compound  symmetry  case  theory  remark  core-level P 2p binding-energy shift (relative to the perfect crystal) [eV]
zinc-blende GaP  F-43m  Sn on P's site, charge -1, atom: P with 4 Ga at 2.33 to 2.36 Å, 3.9 Å from the defect  HSE06 ΔSCF on r2SCAN geometries  such values missed their lab check, which had only other elements; one k-point can split like atoms by about 0.3 eV  -0.33